DFT results

transition-state theory on rev-vdW-DF2//r2SCAN+rVV10 gives the reaction H* + H* → H2(g) (recombinative desorption) at two bonded surface atoms (Ga-H and As-H) on otherwise clean Al0.5Ga0.5As(110) (1.36 nm² cell) (remark: r2SCAN+rVV10 missed its lab check on barriers; a higher saddle may lie on the way; one random arrangement of the alloy) a decadic logarithm of the kinetic constant for passing over the barrier, k in s⁻¹, at 400 °C of 4.1, a decadic logarithm of the kinetic constant for passing over the barrier, k in s⁻¹, at 550 °C of 5.7 and a decadic logarithm of the kinetic constant for passing over the barrier, k in s⁻¹, at 700 °C of 6.9. rev-vdW-DF2 predicts that an ordered monolayer of the aminosilane C15H35NSi (O-H* + R-SiMe2(NMe2) → O-SiMe2R* + HNMe2, R = undecyl) on (0001) surface of β-Si₃N₄ with OH and NH coverages of 6.0 and 6.0 nm⁻² (2 × 10¹⁴ molecules/cm², 1 per cell) (remark: this kind of calculation missed its lab check; such changes were mostly too negative) has a ΔΦ (vacuum level shift, no band bending) of -1.02 eV. DFT (LDA) gives wurtzite Al₀.₆₇Sc₀.₃₃N with 2.08% Si on the cation sublattice and 2.08% C on the anion sublattice (zero stress, one Al₃₁Sc₁₆SiCN₄₇ special quasirandom structure (SQS), single-domain) (remark: not checked against measurements) an e33 of 2.89 C/m2, an e31 of -0.85 C/m2, an e15 of -0.25 C/m2 and an effective piezoelectric stress coefficient e31,f of a clamped film of -3.01 C/m2. PBEsol+SOC + Landauer transport gives the (21-32) twin boundary in hcp Re (remark: the same calculation in r2SCAN missed its lab check) an AR of 1.44 fΩ m², a mean electron reflectivity of 58.1 % and a Landauer conductance per unit area of 0.4039 ×10¹⁵ S/m². DFT-r2SCAN predicts that a Zn atom (neighbours O at 1.92, 1.97, 2.00 and 2.12 Å; H at 1.76 Å; nearest metal Zn at 2.88 Å; 1.76 Å from the defect) at interstitial H (charge 0; as H on metal; nearest metals Zn at 1.8 Å, Zn at 1.8 Å, In at 3.6 Å, In at 3.6 Å and Zn at 3.6 Å) in amorphous In-Zn oxide (In:Zn = 1:1) (remark: a learned potential made the glass; the isotropic part lacks core polarization; this form is never the stable one in HSE06) has an isotropic ⁶⁷Zn hyperfine coupling constant of -61.1 MHz, a ⁶⁷Zn HFC tensor principal value of least magnitude of -51.3 MHz, an intermediate-magnitude ⁶⁷Zn A-tensor principal component of -52.1 MHz and a largest-magnitude ⁶⁷Zn A-tensor principal component of -80.0 MHz. RPBE predicts that hexagonal LiB (P6₃/mmc) (remark: the lattice has imaginary phonons at 295 K in one or more functionals) has a unit-cell edge length a of 4.0674 Å and a cell length c of 3.1292 Å. RPBE//rev-vdW-DF2 gives the decomposition of surface-bound SiHI to surface-bound SiI and hydrogen adatom on Mo(321) (remark: not checked against measurements) a Δ_rE for separately adsorbed species of -0.46 eV. r2SCAN+rVV10 on rescaled rev-vdW-DF2 geometries predicts that the Cu_Si defect 2.1 Å beneath the Sc-terminated (010) surface of ScSi (axes c < a < b) (remark: the same calculation in rev-vdW-DF2 missed its lab check on pure metals; run without spin, though it may be magnetic; reference state: run without spin, though it may be magnetic) has a segregation energy relative to the equivalent site 5.4 Å below the surface (negative if this site is favored) of -0.21 eV. DFT-r2SCAN gives a C dangling bond back-bonded to three Si atoms near the Al₂O₃/4H-SiC(0001) interface (1.0 Å into the 4H-SiC from interface 2, the C face, (000-1), of 4H-SiC against Al2O3, total charge +1, reaction: C-H → bare C + H in a nearby bond) (remark: one path at one site in one model; the products have a lower arrangement; the same calculation in HSE06 missed its lab check) an energy of the final state relative to the neutral passivated site alone and a hole at the valence edge of 4H-SiC of 1.16 eV. RPBE//rev-vdW-DF2 gives the reaction MoCp2* + H* → Mo(Cp)* + CpH* on Si-terminated Mo3Si(110) (remark: this method puts whole depositions too far uphill) a Δ_rE for separately adsorbed species of -1.71 eV. rev-vdW-DF2 predicts that the reaction PtF6* → PtF5* + F* on Si-terminated PtSi(011) (axes b < a < c) (remark: it probably has a faster way to split; further bonds break past the saddle) has a transition-state Pt–F bond length for the bond being broken of 2.37 Å, a modulus of the imaginary harmonic frequency of the transition structure on a rigid slab of 89 1/cm, a total net Bader charge of the adsorbed species in the TS geometry of -2.03 e and a ΔE_ZPE‡ for the forward reaction of -0.02 eV. ωB97M-V//PBE0-D3(BJ) gives the gas-phase reaction PtMe2(PMe3)2 → PtMe(PMe3)2 + Me (remark: not checked against measurements) a BDE at 298 K of 285.5 kJ mol⁻¹, a G(products) − G(reactants) at 298 K and 1 bar of 228 kJ mol⁻¹, a G(products) − G(reactants) at 500 K and 1 bar of 190 kJ mol⁻¹ and a G(products) − G(reactants) at 700 K and 1 bar of 152 kJ mol⁻¹. PBE0-D3(BJ) gives the gas-phase reaction HfI(NMe2)3 → Hf(NMe2)3 + I (remark: not checked against measurements) a BDE at 298 K of 399.7 kJ mol⁻¹ and a reaction entropy at 298 K and 1 bar of 141 J/(mol K). r2SCAN+rVV10 predicts that butanethiol adsorbed on θ-TaN(0001), with a full layer of NH in the places of the next N (0.89 nm² supercell) (remark: a structure isn't fully relaxed) has an adsorption-induced change in cell dipole moment, positive with the positive end outward of -0.15 e Å, a ΔΦ_ads of 0.31 eV, a vibrational zero-point term in the adsorption energy of 0.03 eV and an entropy change upon adsorption within the harmonic approximation, T = 250 °C, p = 1 bar of -173 J/(mol K). HSE06 on r2SCAN+rVV10 geometries gives zinc blende GaN with Zr on 6.25% of the cation sites and compensating vacancies on 2.08% of the cation sites (stress-free, one quasi-random Ga44Zr3N48 cell) (remark: not checked against measurements) an energy above the wurtzite phase of 29.8 meV per formula unit. r2SCAN+rVV10 predicts that a free-standing (101) film of 8 cation layers cut from polar orthorhombic (Pca21) Hf0.5Zr0.5O2 (polar axis c, Hf and Zr in alternate planes, with 1 × (O replaced by N on the positive face and O replaced by F on the negative face) per 37 Å² cell) (remark: not checked against measurements; rough) has a singlet-to-triplet excitation energy of 4.4 eV. optB88-vdW//r2SCAN+rVV10 predicts that an inhibitor layer of hexafluoroacetylacetone (enol) (bound by Hhfac → C5HO2F6* + ½ H2) on clean (110) surface of tungsten (1.48 nm² supercell) (remark: r2SCAN+rVV10 missed its lab check on layers' densities and losses) has a saturation uptake per unit area, until sites run out or further molecules gain over 2.0 eV less than the first of 2.7 molecules per nm². RPBE//rev-vdW-DF2 gives the reaction Ru(PhEt)(chd)* + O* → Ru(cyclo[CH2CHCHCHCHCH])(PhEt)* + OH* on Ru(0001) (PhEt: ethylbenzene, chd: 1,3-cyclohexadiene) a transition-state energy relative to the separately adsorbed reactants of 1.93 eV. DFT-r2SCAN predicts that the inversion domain boundary of the type IDB* on (10-10) in AlN (P63mc) (with 2×10²⁰ free electrons per cm³) (remark: not checked against measurements) has a planar fault energy of 243 mJ/m². r2SCAN+rVV10 predicts that the reaction Si-N + NH3 → Si-NH2 + H-N of one molecule with one Si-N bond in non-crystalline SiOCN with 11 atom % H (represented by Si₄₀O₄₀N₁₈C₁₀H₁₄) (at one 1.77 Å bond picked as typical, with the attacked Si bonded to 1 O, 2 N and 1 C, and the leaving N to 3 Si at angles of 107° and 122° to the bond, with the molecule beside it, before it reacts) (remark: the glass is a bond-switching model; other bonds change too) has a partial charge of the attacked silicon from Bader analysis of 3.03 e, an AIM charge on the departing nitrogen atom of -2.29 e, a Bader charge on the N atom of the molecule of -1.46 e and a Bader charge of the transferred hydrogen of 0.51 e. DFT-r2SCAN gives a Ga atom (bonded to 4 O; 3.49 Å from the defect) at an O vacancy (charge 0; the missing O was bonded to 3 In; nearest metals In at 1.7 Å, In at 1.8 Å, In at 2.1 Å, Zn at 3.1 Å and In at 3.2 Å) in amorphous-phase InGaZnO₄ (remark: such values missed their lab check; a learned potential made the glass) a ⁷¹Ga quadrupole coupling constant (C_Q) of -15.4 MHz and an EFG asymmetry parameter η of 0.41. r2SCAN+rVV10 predicts that the reaction O-H* + Mo(NMe2)4 → O-Mo(NMe2)3* + HNMe2 (Mo(NMe2)4 = tetrakis(dimethylamido)molybdenum) on amorphous Al₂O₃ surface bearing 7.2 OH groups per nm² (1.11 nm² supercell) (remark: a structure isn't fully relaxed; one patch of a glass that a learned potential made; the slab has a lower form) has a Bader charge on the reacting Mo atom in the transition state of 1.89 e and a Bader charge on the reacting N atom in the transition state of -1.17 e. PBEsol ΔSCF on r2SCAN+rVV10 geometries gives an O atom (bonded to 2 Si; one of 4 alike) of gaseous octamethylcyclotetrasiloxane (OMCTS) (isolated molecular species) an O 1s ionization potential (IP, relative to vacuum, aligned to one experimental line) of 537.12 eV and an O 1s XPS peak shift in binding energy, referenced to O with 2 bonded H neighbours in H₂O vapour of -2.78 eV. scalar-relativistic r2SCAN gives an isolated pair of neutral Zn and Mo atoms (lowest electronic state found, spin-unrestricted) a ⟨S²⟩ value at R = 0.7 Å of 2.02, a ⟨S²⟩ value at R = 0.8 Å of 2.02, a ⟨S²⟩ value at R = 0.9 Å of 2.01, a ⟨S²⟩ value at R = 1 Å of 2.01, a ⟨S²⟩ value at R = 1.1 Å of 2.01 and a ⟨S²⟩ value at R = 1.2 Å of 2.06.